Formula, System, Functional, Remark, Quadrupole coupling C_Q of ⁷¹Ga [MHz]
non-crystalline InGaZnO4, "Ga atom (bonded to 4 O and 1 H; to 4 O without the defect; 1.68 Å from the defect) at interstitial H (charge -1; as H on metal; nearest metals Zn at 1.7 Å, Ga at 1.7 Å, Ga at 3.1 Å, In at 3.4 Å and In at 3.4 Å)", LAK on r2SCAN geometries, "such values missed their lab check; a learned potential made the glass; usually not the lowest form at this charge; includes a lasting rearrangement of the glass; the sign means little, as η is near 1", 20.5